Simulation summary

According to r2SCAN, Cu3Au-type TiPt3 has an occupied Pt d-band center of -4.20 eV. According to r2SCAN, cubic ThPt3 in Pm-3m has an occupied Pt d-band center of -4.48 eV.